reaction Rh(hfac)(CO)2* → Rh(hfac)(CO)* + CO* on Rh(111) precovered with 5.7 CO per nm², 1.57 nm² cell, hfac: hexafluoroacetylacetonate
functional: optB88-vdW//rev-vdW-DF2
remark: the same calculation in rev-vdW-DF2 missed its lab check on clean surfaces' barriers
energy barrier for the surface reaction from the adsorbed initial state: 0.24 eV
E_TS relative to the gas-phase reactant: -2.45 eV
transition-state destabilization relative to the clean surface, both energies referenced to the gas (positive = less stable): 0.58 eV

bond cleavage in H₂O₂* to yield OOH* and H* on Ir(111) with an acetylacetonate adlayer of 3.1 ligands nm⁻², 1.61 nm² cell, acac: acetylacetonate
functional: RPBE//rev-vdW-DF2
remark: the layer has a lower arrangement that the search missed; the search may have missed a lower arrangement of the layer
energy barrier for the surface reaction from the adsorbed initial state: 1.12 eV